{"formula": "WTi2VO8", "sg": "Cmmm, no. 65", "xc": "vdW-DF-cx", "remark": "not the ground state", "density of states within about 0.4 eV of the Fermi energy [states/eV per atom]": 0.478, "electron spin polarization in an energy window around EF [%]": 46.08, "maximum site-projected spin moment [Bohr magnetons]": 1.919}